Computed values

* monoclinic HfO2 [P21/c], Na on Hf's site, net spin 0 μB at charge -1 and 1 μB at charge -2: HSE06 hybrid DFT (remark: one charge is never the lowest (negative U); one vibration describes it poorly; such values missed their lab check) effective phonon frequency ħΩ for charge state -1 in the -1/-2 configuration coordinate diagram 61 meV, Huang–Rhys factor on the q = -2 potential energy surface, starting from the q = -1 structure 84, effective phonon frequency ħΩ for charge state -2 in the -1/-2 configuration coordinate diagram 53 meV